{"compound": "orthorhombic In6Cu2YLa", "space_group": "Amm2, No. 38", "method": "DFT (r2SCAN)", "mean Y–neighbor distance (16 nearest neighbors) [Å]": 3.535}